DFT results

elpasolite K2LiAlH6 by r2SCAN -> modulus of rigidity (Hill average) 28.02 GPa, Young's modulus (Voigt–Reuss–Hill average) 65.73 GPa, elastic constant C11 56.28 GPa, elastic constant C12 22.07 GPa, elastic constant C44 39.01 GPa, ν_VRH 0.173
InGaAsP in P1 by r2SCAN -> modulus of rigidity (Hill average) 28.93 GPa, Young's modulus (Voigt–Reuss–Hill average) 75.50 GPa, formation energy referenced to the Cmmm phases of InGaP2 and InGaAs2 3.717 meV/atom, ν_VRH 0.305, Vickers hardness HV from an empirical formula 4.369 GPa, polycrystalline longitudinal sound velocity 4.657 km/s
2H-InAs by PBEsol -> modulus of rigidity (Hill average) 25.38 GPa, Young's modulus (Voigt–Reuss–Hill average) 66.09 GPa, elastic constant C11 92.08 GPa, elastic constant C12 41.98 GPa, elastic constant C13 31.01 GPa, elastic constant C33 108.0 GPa; vs measured: InAs (F-43m): shear modulus 30.5 GPa (isotropic average), Young's modulus 76 GPa (polycrystal)
Ba2SrCaO4 in P4/mmm by rigid-ion Morse (force field) -> modulus of rigidity (Hill average) 35.78 GPa, Young's modulus (Voigt–Reuss–Hill average) 91.13 GPa, maximum zone-centre vibrational frequency of the computational cell 453.9 cm⁻¹, ν_VRH 0.274, polycrystalline longitudinal sound velocity 4.654 km/s, isotropic aggregate VS 2.599 km/s
Ti3MnO8 in Cm by r2SCAN -> modulus of rigidity (Hill average) 73.57 GPa, Young's modulus (Voigt–Reuss–Hill average) 196.5 GPa, largest atomic spin magnetic moment 2.510 μ_B, ν_VRH 0.335, polycrystalline longitudinal sound velocity 8.718 km/s, isotropic aggregate VS 4.341 km/s
Ca4HfPtO8 in P2/m by PBEsol -> modulus of rigidity (Hill average) 66.45 GPa, Young's modulus (Voigt–Reuss–Hill average) 170.7 GPa, maximum zone-centre vibrational frequency of the computational cell 645.0 cm⁻¹, formation energy referenced to the Pbam phases of Ca2PtO4 and Ca2HfO4 0.961 meV/atom, ν_VRH 0.284, polycrystalline longitudinal sound velocity 5.970 km/s
Nb7Fe6 μ phase by MACE-MPA-0 (machine-learned potential) -> modulus of rigidity (Hill average) 53.47 GPa, Young's modulus (Voigt–Reuss–Hill average) 146.2 GPa, elastic constant C11 277.6 GPa, elastic constant C12 152.0 GPa, elastic constant C13 141.9 GPa, elastic constant C33 237.7 GPa
Mn4GaC2As in P-6m2 by PET-OMat-S (machine-learned potential) -> modulus of rigidity (Hill average) 61.35 GPa, Young's modulus (Voigt–Reuss–Hill average) 165.6 GPa, elastic constant C11 289.0 GPa, elastic constant C12 146.2 GPa, elastic constant C13 139.8 GPa, elastic constant C33 232.3 GPa
MnGa3 in P42/mnm by r2SCAN -> modulus of rigidity (Hill average) 69.26 GPa, Young's modulus (Voigt–Reuss–Hill average) 171.1 GPa, elastic constant C11 189.4 GPa, elastic constant C12 72.45 GPa, elastic constant C13 74.65 GPa, elastic constant C33 150.9 GPa
Ta2Pd18InGa3 in I4/mmm by MACE-MPA-0 (machine-learned potential) -> modulus of rigidity (Hill average) 67.04 GPa, Young's modulus (Voigt–Reuss–Hill average) 177.6 GPa, elastic constant C11 278.0 GPa, elastic constant C12 95.47 GPa, elastic constant C13 135.6 GPa, elastic constant C33 232.4 GPa
RaCoN3 in C2/m by PBEsol -> modulus of rigidity (Hill average) 11.81 GPa, Young's modulus (Voigt–Reuss–Hill average) 32.47 GPa, ν_VRH 0.375, polycrystalline longitudinal sound velocity 3.225 km/s, isotropic aggregate VS 1.444 km/s, elastic-constant Debye temperature TD 181.2 K
Ba4Sr2Ca3 in C2/m by PET-OMat-S (machine-learned potential) -> modulus of rigidity (Hill average) 7.73 GPa, Young's modulus (Voigt–Reuss–Hill average) 18.58 GPa, ν_VRH 0.201, polycrystalline longitudinal sound velocity 2.683 km/s, isotropic aggregate VS 1.641 km/s, elastic-constant Debye temperature TD 142.5 K